Computed values

crystal & case & method & remark & ground-state Bader charge of Ru [e] & final-state partial charge on Ru from Bader analysis, including the charge of the core hole [e] \\
\hline
Ru(0001) surface with a 1/4 ML p(2×2) oxygen adlayer in hcp hollow sites & surface Ru atom (bonded to H, O and 9 Ru; 1.1 Å below the adsorbate-free surface's top heavy atom; one of 4 alike) beside the adsorbed product of the step H2 → H* + H* (H2 dissociates at a bond to H), adsorption density 0.99 nm⁻² & r2SCAN on r2SCAN+rVV10 geometries & the product may have lower forms & 0.28 & -0.04 \\